Calculated properties

Q: What does HISS give for an interstitial Ir atom in baddeleyite-type hafnium dioxide (spin-polarized, total moment 1 μB at charge state +4 and 0 μB at charge state +3) (remark: an unsure charge correction; such values missed their lab check)?
A: The E_em for electron capture at q = +4 (vertical, if radiative) is 4.43 eV and the E_opt (vertical), electron photoionization to the conduction band from charge +3 is 6.29 eV.